First-principles data

Crystal; Case; Theory; Remark; Result
a-SiO2 slab with 4.1 surface OH per nm²; "reaction O-H* + Ru(EtCp)2 → O-Ru(EtCp)* + EtCpH (Ru(EtCp)2 = bis(ethylcyclopentadienyl)ruthenium) at a full inhibitor layer of CF3COOH (bound by CF3COOH + OH* → C2O2F3* + H2O; 3.4 per nm²), less one molecule per cell,, 1.45 nm² cell, gas at 10 Pa"; transition-state theory on r2SCAN+rVV10; "not checked against measurements; an unconfirmed saddle; one patch of a glass that a learned potential made; the separated products may be too high; the slab has a lower form; with estimated vibrations"; "log10 of the net turnover frequency in s⁻¹ at 150 °C, neglecting competing reactions -24.2; log10 of the net turnover frequency in s⁻¹ at 250 °C, neglecting competing reactions -20.2; log10 of the net turnover frequency in s⁻¹ at 350 °C, neglecting competing reactions -17.5"
a-Si3N4 with 4.3 NH2/nm² and 4.3 NH/nm²; reaction N-H* + SiH3Cl → N-SiH2Cl* + H2, 1.16 nm² cell, gas at 10 Pa; transition-state theory on rev-vdW-DF2//r2SCAN+rVV10; "this method missed its lab check on sticking probabilities; its edge-sharing tetrahedra may be unusually reactive; one patch of a glass that a learned potential made; other bonds change too; the slab has a lower form; with estimated vibrations"; "log10 of the net turnover frequency in s⁻¹ at 150 °C, neglecting competing reactions -8.5; log10 of the net turnover frequency in s⁻¹ at 250 °C, neglecting competing reactions -6.9; log10 of the net turnover frequency in s⁻¹ at 350 °C, neglecting competing reactions -5.7; log10 of the net turnover frequency in s⁻¹ at 450 °C, neglecting competing reactions -4.9"
pristine W(110); "reaction [C5H7O2]* + Hf(OtBu)4 → OtBu* + [C5H7O2]Hf(OtBu)3* (Hf(OtBu)4 = tetrakis(tert-butoxo)hafnium) at a full inhibitor layer of acetylacetone (enol) (bound by Hacac → C5H7O2* + ½ H2; 2.7 per nm²), 1.48 nm² cell, gas at 10 Pa"; transition-state theory on optB88-vdW//r2SCAN+rVV10; "not checked against measurements; from a constrained structure, not a true saddle; the final products' energy is unknown; with estimated vibrations"; "log10 of the net turnover frequency in s⁻¹ at 150 °C, neglecting competing reactions -61.8; log10 of the net turnover frequency in s⁻¹ at 250 °C, neglecting competing reactions -51.4; log10 of the net turnover frequency in s⁻¹ at 350 °C, neglecting competing reactions -44.3"
pristine Ru(0001); "reaction Ru(EtCp)2 → C14H17Ru* + H* (by C-H scission; Ru(EtCp)2 = bis(ethylcyclopentadienyl)ruthenium) at a full inhibitor layer of iodoethane (bound by EtI → C2H4* + I* + ½ H2; 2.5 per nm²), 1.57 nm² cell, gas at 10 Pa"; transition-state theory on optB88-vdW//r2SCAN+rVV10; "not checked against measurements; assumes that the H is carried off; the inhibitors move aside, over an unknown barrier; with estimated vibrations"; "log10 of the net turnover frequency in s⁻¹ at 150 °C, neglecting competing reactions -4.0; log10 of the net turnover frequency in s⁻¹ at 250 °C, neglecting competing reactions -3.6; log10 of the net turnover frequency in s⁻¹ at 350 °C, neglecting competing reactions -3.2"